Compound  Functional  Remark  Interface separation energy [J m-2]
Pm3̄m ThRh₃ (100)/P6̄2m CaAgP (101̄0) junction  r2SCAN+rVV10  this method failed a lab check: work of separation  3.65
P6₃/mmc AuSn (101̄0)/I4̄2d silver indium sulfide (110) junction  r2SCAN+rVV10  this method failed a lab check: work of separation  1.06